Computed values

Within r2SCAN, of the electrons alone, at long wavelengths, ordered AgHg0.5Zn0.5F2 (I-42m, tetragonal) is found to have an index of refraction of 2.030 and a birefringence δ of 0.081.
Ca3N2 (R32, rhombohedral) was studied in r2SCAN, of the electrons alone, at long wavelengths, where its index of refraction equals 2.499 and its birefringence δ equals 0.226.
β-cristobalite AlPO4 (F-43m, cubic) was studied in r2SCAN, of the electrons alone, at long wavelengths, where its index of refraction equals 1.397 and its birefringence δ equals 0.000. Experimentally, AlPO4 (berlinite, P3121) has a refractive index of 1.524 (at 589 nm).
Within r2SCAN, of the electrons alone, at long wavelengths, VAsO5 (Cc, monoclinic) is found to have an index of refraction of 1.923 and a birefringence δ of 0.328.